DFT results

We ran transition-state theory on r2SCAN+rVV10 on HfCl4 adsorbed on a full inhibitor layer of methanethiol (bound by MeSH + OH* → CH3S* + H2O; 3.3 per nm²), less one molecule per cell, on amorphous HfO2 with 6.7 OH per nm² (1.19 nm² cell, gas at 10 Pa) (remark: not checked against measurements; one patch of a glass that a learned potential made; with estimated vibrations) and found that its log10 of the equilibrium site occupancy (fraction of sites) by the intact molecule at 250 °C, neglecting reactions is 0.0.
We ran r2SCAN+rVV10 on the reaction O-H* + Si(NCO)4 → O-Si(NCO)3* + HNCO at a full inhibitor layer of (dimethylamino)trimethylsilane (bound by SiMe3(NMe2) + H* → SiC3H9* + C2H7N; 0.7 per nm²) on amorphous SiO2 with a methylated surface, used as a model of SiOCH, having 2.8 Si-CH3 and 1.4 OH per square nanometer (surface cell area 1.45 nm²) (remark: one patch of a glass that a learned potential made; the slab may have a lower form) and found that its r‡(H–N) for the reacting atoms is 1.40 Å, its r‡(Si–O) for the reacting atoms is 1.76 Å, its r‡(O–H) for the reacting atoms is 1.10 Å and its r‡(Si–N) for the reacting atoms is 2.13 Å.
When the reaction [CH3O3S]* + Ru(tmm)(CO)3 → [CH3O3S]Ru(tmm)(CO)2* + CO (Ru(tmm)(CO)3 = tricarbonyl(trimethylenemethane)ruthenium) at a full inhibitor layer of methanesulfonic acid (bound by MeSO3H → CH3SO3* + ½ H2; 5.6 per nm²) on clean (100)-oriented TiN surface (surface cell area 1.78 nm²) is calculated with optB88-vdW//r2SCAN+rVV10 (remark: not checked against measurements), the transition-state energy relative to the separated reactants is 1.25 eV, the E(adsorbed products) − E(separated reactants) is 0.96 eV and the overall reaction energy, separated reactants to separated products is 1.16 eV.